DFT results

[HSE06] Cu2Te2Se in R-3m: bulk modulus = 65 GPa
[PBEsol] monoclinic In4Al2AsPSb4 in C2, No. 5: bulk modulus = 51 GPa
[r²SCAN] tetragonal ZrSiSe in P4/nmm, No. 129: bulk modulus = 74 GPa [measured: bulk modulus 80 GPa (tetragonal P4/nmm, 298 K, Birch-Murnaghan fit, B0' = 16, high-pressure synchrotron XRD)]
[PET-OMat-S (machine-learned potential)] hexagonal CrP2 in P63/mmc, No. 194: bulk modulus = 127 GPa